{"formula": "monoclinic P2Se2O9", "sg": "Cc, #9", "xc": "r²SCAN", "distance to the next valence band [eV]": 0.21}
{"formula": "tetragonal SrCu6Si2", "sg": "P4/mmm, #123", "xc": "r²SCAN", "states at the Fermi level [per eV per atom]": 0.29}
{"formula": "rhombohedral CsSeF6", "sg": "R-3m, #166", "xc": "r²SCAN", "energy above hull [meV/atom]": 31, "cohesive energy [eV/atom]": 3.15, "density [g/cm³]": 3.71}
{"formula": "monoclinic SrAg2SnSe2S2", "sg": "C2, #5", "xc": "r2SCAN+rVV10", "quadrupole coupling size (S) [MHz]": 18.7, "highest NQR line (S) [MHz]": 10.1}
{"formula": "rhombohedral Eu3SbO6", "sg": "R-3, #148", "xc": "r²SCAN", "site moments (Eu) [μB]": 6.44}
{"formula": "monoclinic Tl2Cu3RuF12", "sg": "C2/m, #12", "xc": "r2SCAN shifted to the HSE06 gap", "refractive index at long wavelengths": 1.68, "electronic permittivity": 2.84, "refractive index at 589 nm": 1.74, "birefringence at long wavelengths": 0.039, "birefringence at 589 nm": 0.035, "onset of direct absorption at 1 per μm [eV]": 2.57}
{"formula": "monoclinic Mg2Co3", "sg": "C2/m, #12", "xc": "r²SCAN", "formation energy [eV/atom]": 0.04}
{"formula": "orthorhombic Rb3GaP2", "sg": "Ibam, #72", "xc": "r2SCAN + spin-orbit coupling", "valence spin splitting [meV]": 0.00, "valence spin splitting coefficient α [eV Å]": 0.00, "conduction spin splitting [meV]": 0.00, "conduction spin splitting coefficient α [eV Å]": 0.00}